Calculated properties

CaSeF [C2/m, No. 12] by HSEsol+SOC -> theoretical band-gap energy 3.24 eV
HgIn4P4S [R3m] by HSE06 -> theoretical band-gap energy 1.16 eV